First-principles data

r2SCAN run on Mg₄HfSiO₈ (C2/m) finished: mean electron mass = 0.46 electron masses
PBEsol run on Pb₆SeTe₅ (P3̄m1), uniaxial [112̄0] strain of +1% (remark: doubtful) finished: mean electron mass = 0.12 electron masses
PBEsol run on 2H-CuGaO₂ (P6₃/mmc), (0001)-plane biaxial strain: +3%, cell clamped out of plane finished: mean electron mass = 0.43 electron masses
revPBE run on Zn₂GaAl₃O₈ (Cm) finished: mean electron mass = 0.30 electron masses
GFN1-xTB (tight binding) run on GeSi₂N₄ (P2₁/m), uniaxial [001] strain of +2.4% finished: mean electron mass = 0.91 electron masses
PBEsol run on HfSn₃O₈ (P2/m), (001) in-plane biaxial strain of -1.2% finished: mean electron mass = 0.26 electron masses
PBE run on K₂AgAlCl₆ (Fm3̄m), (001) in-plane biaxial strain of +0.8% finished: mean electron mass = 0.32 electron masses
PBE run on MgZn₂O₃ (Imm2), under 10 GPa pressure finished: mean electron mass = 0.24 electron masses
r2SCAN+rVV10 run on zircon-type LuVO₄ finished: mean electron mass = 1.19 electron masses
r2SCAN+D4 run on wurtzite MgO (P6₃mc) finished: mean electron mass = 0.37 electron masses
r2SCAN run on Mg₄ZrTiO₈ (C2/m) (remark: doubtful) finished: mean electron mass = 1.92 electron masses
LDA run on Cd₂Zn₅S₆Se (R3m) finished: mean electron mass = 0.12 electron masses
PW91 run on SrAl₂TiO₆ (R32), under 2.5 GPa pressure (remark: doubtful) finished: mean electron mass = 1.49 electron masses
rVV10 run on MoWTe₄ (P6̄m2) finished: mean electron mass = 0.50 electron masses
r2SCAN run on 2H-AgAlO₂, (0001) in-plane biaxial strain of +0.5% finished: mean electron mass = 0.53 electron masses
PBE run on ScInN₂ (P4/mmm) finished: mean electron mass = 0.11 electron masses